{"formula": "HCOO* on Rh(111) with C5H5 preadsorbed at 1.9 nm⁻²", "case": "lateral cell area: 1.57 nm²", "xc": "r²SCAN+rVV10//rev-vdW-DF2", "remark": "the same calculation in rev-vdW-DF2 missed its lab check on clean surfaces; the slab's lower magnetic state isn't used", "formation energy referenced to gas-phase H₂O, CH₄ and H₂ [eV]": 1.06}
{"formula": "CHCHC adsorbed on Mo/N-terminated β-Mo2N(001)", "xc": "rev-vdW-DF2", "remark": "this method missed its lab check", "formation energy w.r.t. CH₄(g) + H₂(g) [eV]": 3.35}